## aqueous species Au(C10H13N2O8)(OH)⁻, distorted square pyramidal, singlet, ligand bound by 2 amine N and 2 carboxyl O, protonated at carboxyl O; ligand, in any protonation state: ethylenediaminetetraacetate
B3LYP-D4/C-PCM with no outer waters results
shortest gold–carboxyl oxygen bond length: 2.008 Å
largest distance from Au to a coordinated carboxyl O atom: 2.035 Å
shortest bond length from Au to the ligand's amine N: 2.084 Å
longest gold–amine N bond length: 2.669 Å
r(Au-OH): 2.001 Å